First-principles data

Crystal  Space group  Case  Theory  Remark  Result
BaLaTi2S5  P4/mmm  -  DFT-LDA  doubtful: it includes the strain energy of another functional's geometry  formation energy -1.9 eV atom⁻¹
Al2 Ir4 Mo1 W1  P4/mmm, #123  -  PET-OMat-S (machine-learned potential)  -  K$_0$ 266 GPa
C$_4$H$_6$O$_2$Se$_2$  P$\bar{1}$  at the lattice parameters of C$_4$H$_6$O$_2$S$_2$  GGA-PBEsol  doubtful  electron effective mass m* 3.26 m_0
Sr$_2$Zn$_2$GeSn  P$\bar{6}$m2  -  PET-OMat-S (machine-learned potential)  -  Voigt–Reuss–Hill shear modulus 28.25 GPa; Young's modulus E in the Hill approximation 68.14 GPa; stiffness matrix element C11 100.3 GPa; stiffness matrix element C12 20.42 GPa; stiffness matrix element C13 24.64 GPa; stiffness matrix element C33 39.36 GPa